{"compound": "α-cristobalite SiO2(101) with 4.9 single silanols per nm²", "system": "surface O atom (bonded to H and Si, and to Hf of the adsorbate; level with the adsorbate-free surface's top heavy atom) beside the adsorbed product of the step O-HfCl3* + NH3 → O-HfCl2(NH2)* + HCl (earlier: HfCl4 binds at O-H and loses Cl as HCl), coverage 0.61 per nm²", "method": "r2SCAN+rVV10", "remark": "the product may have lower forms", "O-H bond distance [Å]": 0.97, "O-Si bond distance [Å]": 1.67, "distance from surface O to the bonded Hf atom of the adsorbate [Å]": 2.37}